DFT results

crystal & case & theory & remark & result \\
\hline
Si-O bond breaking by HF(aq) in SiO₂ modeled as a SiF₃-OSi(OH)₃ cluster & explicit solvation by 6 further H2O, 1 mol dm⁻³ etchant, by an associative mechanism & PBE0-D3(BJ)/SMD//B3LYP-D4 & this method missed its lab check & Gibbs energy of the third reaction intermediate (adduct) minus the summed Gibbs energies of the individual reactants at 25 °C -3.5 kJ/mol; free energy of the fourth transition state (Si–O bond breaking with hydrogen transfer) with respect to the isolated reactants at 25 °C 17.0 kJ/mol; G_rel of the product complex (25 °C, reference: infinitely separated reactants) 1.0 kJ/mol \\
amorphous gallium-zinc oxide (5:1 Ga:Zn) & Ga atom (bonded to 5 O; 3.52 Å from the defect) at an O vacancy with one H 2.9 Å away (charge -1; as H on metal; the missing O was bonded to 3 Ga; the metals nearest to the vacant site are Ga at 1.6 Å, Ga at 1.6 Å, Ga at 2.1 Å, Ga at 3.4 Å and Ga at 3.4 Å) & r2SCAN & not checked against measurements; a learned potential made the glass; metals trap two of the electrons; without the cell's charged background, about 0.2 eV higher per unit of positive charge; with the core hole its sign may differ & Ga 1s BE shift (initial state only) vs. mean Ga BE of the defect-free film -0.42 eV; initial-state contribution to the Ga 1s binding energy shift, referenced to the same atom with no defect present -0.04 eV \\